With r²SCAN+U, we obtain for Y3WO7 (C2221) an electron effective mass for density of states calculations of 0.73 m0, a CB effective density of states at room temperature of 1.6e+19 per cm³, a spacing of the two lowest conduction bands in the spin channel of the CBM of 0.37 eV, an energy separation to the opposite-spin conduction band minimum of 0.44 eV, a hole effective mass of 3.7 m0 and a mh* (DOS) of 3.4 m0.